Simulation summary

BaTeF6 (Fdd2), +2% uniaxial strain along [010], other dimensions held / GGA-PBEsol (remark: doubtful) / hole mass (harmonic mean over directions): 4.825 m_e